Compound, System, Functional, Remark, E_a from the adsorbed reactant [eV]
Rh(100): Rh(C₂H₄)(acac)* -> Rh(C₂H₄)* + acac*, acac: acetylacetonate, optB88-vdW//rev-vdW-DF2, the same calculation in rev-vdW-DF2 missed its lab check, 0.46
CH₂C(O)CHC(CH₂)O* → CH₂C(O)CHC(CH)O* + H* on Ir(100), -, optB88-vdW//rev-vdW-DF2, the same calculation in rev-vdW-DF2 missed its lab check, 0.70